CaSc2In9 in P4/mmm
functional: r2SCAN meta-GGA
3d orbital population per Sc atom (occupied states): 2.0
scandium 3d band centre (filled states only, Fermi level at zero): -1.72 eV
5s orbital population per In atom (occupied states): 1.2
indium 5s band centre (filled states only, Fermi level at zero): -5.46 eV
5p orbital population per In atom (occupied states): 2.1
indium 5p band centre (filled states only, Fermi level at zero): -3.26 eV

NiMnY2Ge4 in Amm2, no. 38
functional: r2SCAN meta-GGA
cell volume per atom: 18.6 Å³ per atom

AlY in Cmcm, no. 63
functional: r2SCAN meta-GGA
cell volume per atom: 25.6 Å³ per atom

Sr2CeUO6 in P21/c
functional: r2SCAN+U
electron effective mass along a direction 16° from [001]: 2.0 m₀
effective mass of electrons along the crystallographic b axis: 2.7 m₀
mn* at 16° to the bc-plane normal: 3.0 m₀

WAgCl6 in P-1, no. 2
functional: HSE06 hybrid DFT
calculated electronic band gap: 0.71 eV

BiSeO3Cl in Pnma, no. 62
functional: r2SCAN meta-GGA
hole effective mass along [100]: 3.6 m₀
effective hole mass parallel to b: 4.8 m₀
hole mass parallel to the c-axis: 8.6 m₀

CuPd14Cr in P4/mmm, no. 123
functional: r2SCAN meta-GGA
magnetization M: 0.05 μB/atom

ordered BaIn1.5Ga2.5 in P-4m2, no. 115
functional: r2SCAN meta-GGA
cell volume per atom: 25.4 Å³ per atom

ZrTi2Ni6 in P-1
functional: r2SCAN meta-GGA
mean Bader charge on zirconium atoms: 1.47 e
mean Bader charge on titanium atoms: 1.38 e
mean Bader charge on nickel atoms: -0.70 e

AgCuI2 in Pmn21
functional: r2SCAN+rVV10
calculated Eg (direct): 1.44 eV
calculated energy gap including spin-orbit interaction: 1.30 eV

Cs5BrF4 in C2/m
functional: r2SCAN+rVV10
nearest-neighbour Cs–F distance: 2.88 angstrom
nearest-neighbour Cs–Br distance: 3.44 angstrom

Mn9Zn2O13 in P-1, no. 2
functional: r2SCAN+U
elastic shear modulus: 40.1 GPa
tensile modulus: 108 GPa
Poisson's ratio ν: 0.35
volumetric mass density: 4.98 g/cm³
modulus of hydrostatic compression: 95.3 GPa
universal anisotropy factor AU: 2.6